Simulation summary

WMoSTe3 (Cm), Ta substituting for W, 1 in 4 | HSE06 | computed gap between filled and empty levels: 0.000 eV